Simulation summary

alpha-quartz SiO₂ in P3₂21, carbon substituting for oxygen paired with a copper interstitial (C_O–Cuᵢ), charge +2, spin 1/2, about C1 symmetry, nucleus: Cu with 2 O at 1.86 to 1.89 Å and 1 C at 2.11 Å, part of the defect, 2.11 Å from the atom with the most spin by DD-PBE0 on HSE06 geometries (remark: transition-metal guests' couplings missed their lab check; may be spin-contaminated; the orbital term is left out, and may be large) -> axial hyperfine parameter b of copper-63 (A∥ = a_iso + 2b) -253 MHz